First-principles data

Compound, System, Theory, Remark, Result
amorphous 1:3:6 indium-gallium-zinc oxide, "Zn atom (bonded to 4 O; 2.89 Å from the defect) at interstitial H (charge -1; as H on metal; nearest metals Ga at 1.6 Å, In at 2.4 Å, Zn at 2.9 Å, Ga at 2.9 Å and Ga at 3.0 Å)", r2SCAN, "not checked against measurements; a learned potential made the glass; usually not the lowest form at this charge; without the cell's charged background, about 0.2 eV higher per unit of positive charge; with the core hole its sign may differ", "initial-state Zn 1s core-level binding energy shift relative to the Zn average in the defect-free film -0.62 eV; Zn 1s binding energy shift without final-state effects, relative to the same atom in the absence of the defect 0.11 eV"
amorphous InGaZnO4 of low density (5.24 g/cm³), "Zn atom (bonded to 4 O; 3.46 Å from the defect) at an O vacancy (charge +2; the missing O was bonded to 1 In and 2 Ga; nearest metals Ga at 1.9 Å, Ga at 2.0 Å, In at 2.6 Å, In at 3.0 Å and Zn at 3.5 Å)", r2SCAN, "not checked against measurements; a learned potential made the glass; without the cell's charged background, about 0.2 eV higher per unit of positive charge; with the core hole its sign may differ", "initial-state Zn 1s core-level binding energy shift relative to the Zn average in the defect-free film 0.49 eV; Zn 1s binding energy shift without final-state effects, relative to the same atom in the absence of the defect 0.60 eV"
a-InZnO (In:Zn = 1:5), "Zn atom (bonded to 5 O; to 4 O without the defect; 1.73 Å from the defect) at an O vacancy (charge +2; the missing O was bonded to 4 Zn; nearest metals Zn at 1.7 Å, Zn at 2.1 Å, Zn at 2.9 Å, Zn at 2.9 Å and Zn at 3.0 Å)", r2SCAN, "not checked against measurements; a learned potential made the glass; without the cell's charged background, about 0.2 eV higher per unit of positive charge; with the core hole its sign may differ", "initial-state Zn 1s core-level binding energy shift relative to the Zn average in the defect-free film -0.22 eV; Zn 1s binding energy shift without final-state effects, relative to the same atom in the absence of the defect -0.09 eV"
amorphous In-Zn oxide (In:Zn = 1:2), "Zn atom (bonded to 3 O; 3.94 Å from the defect) at an O vacancy (charge +2; the missing O was bonded to 1 In and 3 Zn; nearest metals Zn at 2.0 Å, Zn at 2.2 Å, In at 2.4 Å, Zn at 2.7 Å and Zn at 3.3 Å)", r2SCAN, "not checked against measurements; a learned potential made the glass; includes a lasting rearrangement of the glass; without the cell's charged background, about 0.2 eV higher per unit of positive charge; with the core hole its sign may differ", "initial-state Zn 1s core-level binding energy shift relative to the Zn average in the defect-free film 0.69 eV; Zn 1s binding energy shift without final-state effects, relative to the same atom in the absence of the defect -0.09 eV"
amorphous 1:1:2 indium-gallium-zinc oxide, "Zn atom (bonded to 4 O; 3.29 Å from the defect) at an O vacancy holding two H (charge 0; as two H on metals; the missing O was bonded to 2 In and 2 Zn; nearest metals Zn at 2.1 Å, Zn at 2.2 Å, In at 2.2 Å, In at 2.5 Å and Zn at 3.5 Å)", r2SCAN, not checked against measurements; a learned potential made the glass; with the core hole its sign may differ, "initial-state Zn 1s core-level binding energy shift relative to the Zn average in the defect-free film 0.19 eV; Zn 1s binding energy shift without final-state effects, relative to the same atom in the absence of the defect -0.10 eV"
a-InZnO (In:Zn = 1:3), "Zn atom (bonded to 4 O; 3.10 Å from the defect) at an O vacancy holding two H (charge +2; as one H on metal and a hydroxyl; the missing O was bonded to 2 In and 2 Zn; nearest metals Zn at 1.8 Å, Zn at 2.3 Å, In at 2.5 Å, In at 2.6 Å and Zn at 2.8 Å)", r2SCAN, "not checked against measurements; a learned potential made the glass; without the cell's charged background, about 0.2 eV higher per unit of positive charge; with the core hole its sign may differ", "initial-state Zn 1s core-level binding energy shift relative to the Zn average in the defect-free film 0.06 eV; Zn 1s binding energy shift without final-state effects, relative to the same atom in the absence of the defect -0.09 eV"
amorphous In-Zn oxide (In:Zn = 1:1), "Zn atom (bonded to 4 O; 3.21 Å from the defect) at interstitial H (charge -1; as H on metal; nearest metals Zn at 1.6 Å, Zn at 1.8 Å, In at 2.6 Å, In at 2.8 Å and Zn at 3.2 Å)", r2SCAN, "not checked against measurements; a learned potential made the glass; usually not the lowest form at this charge; includes a lasting rearrangement of the glass; without the cell's charged background, about 0.2 eV higher per unit of positive charge; with the core hole its sign may differ", "initial-state Zn 1s core-level binding energy shift relative to the Zn average in the defect-free film 0.04 eV; Zn 1s binding energy shift without final-state effects, relative to the same atom in the absence of the defect 0.15 eV"
amorphous 3:1:1 indium-gallium-zinc oxide, "Zn atom (bonded to 4 O; 3.29 Å from the defect) at an O vacancy (charge 0; the missing O was bonded to 1 In and 3 Zn; nearest metals In at 1.2 Å, Zn at 2.0 Å, Zn at 2.4 Å, Zn at 2.8 Å and Zn at 3.3 Å)", r2SCAN, not checked against measurements; a learned potential made the glass; with the core hole its sign may differ, "initial-state Zn 1s core-level binding energy shift relative to the Zn average in the defect-free film 0.15 eV; Zn 1s binding energy shift without final-state effects, relative to the same atom in the absence of the defect 0.17 eV"
amorphous In-Ga-Zn oxide (In:Ga:Zn = 5:1:3), "Zn atom (neighbours O at 1.92, 1.97, 1.98 and 2.17 Å; nearest metal In at 2.91 Å), defect-free, quenched sample 4", r2SCAN, not checked against measurements; a learned potential made the glass, initial-state Zn 1s core-level binding energy shift relative to the Zn average in the defect-free film 0.58 eV
amorphous 3:1:2 indium-gallium-zinc oxide, "Zn atom (neighbours O at 1.83, 1.90 and 1.92 Å; nearest metal Zn at 2.83 Å; 2.49 Å from the defect) at an O vacancy (charge +2; the missing O was bonded to 2 In and 2 Zn; nearest metals Zn at 1.9 Å, In at 2.2 Å, In at 2.3 Å, Zn at 2.5 Å and In at 3.6 Å)", r2SCAN, "not checked against measurements; a learned potential made the glass; without the cell's charged background, about 0.2 eV higher per unit of positive charge; with the core hole its sign may differ", "initial-state Zn 1s core-level binding energy shift relative to the Zn average in the defect-free film 0.74 eV; Zn 1s binding energy shift without final-state effects, relative to the same atom in the absence of the defect 0.97 eV"
amorphous 2:1:2 indium-gallium-zinc oxide, "Zn atom (bonded to 4 O; to 5 O without the defect; 3.54 Å from the defect) at an O vacancy holding one H (charge -1; as H on metal; the missing O was bonded to 2 In, 1 Ga and 1 Zn; nearest metals Zn at 1.9 Å, In at 2.0 Å, In at 2.5 Å, Ga at 2.6 Å and Zn at 3.2 Å)", r2SCAN, "not checked against measurements; a learned potential made the glass; metals trap two of the electrons, and in HSE06 such forms are almost never as stable as charge +1; without the cell's charged background, about 0.2 eV higher per unit of positive charge; with the core hole its sign may differ", "initial-state Zn 1s core-level binding energy shift relative to the Zn average in the defect-free film 0.07 eV; Zn 1s binding energy shift without final-state effects, relative to the same atom in the absence of the defect 0.18 eV"
amorphous 4:2:3 indium-gallium-zinc oxide, "Zn atom (bonded to 4 O; 2.60 Å from the defect) at interstitial H (charge -1; as a hydroxyl; nearest metals Zn at 2.3 Å, Ga at 2.3 Å, Zn at 2.6 Å, Zn at 2.7 Å and In at 2.7 Å)", r2SCAN, "not checked against measurements; a learned potential made the glass; metals trap two of the electrons, and in HSE06 such forms are almost never as stable as charge +1; without the cell's charged background, about 0.2 eV higher per unit of positive charge; with the core hole its sign may differ", "initial-state Zn 1s core-level binding energy shift relative to the Zn average in the defect-free film 0.42 eV; Zn 1s binding energy shift without final-state effects, relative to the same atom in the absence of the defect 0.40 eV"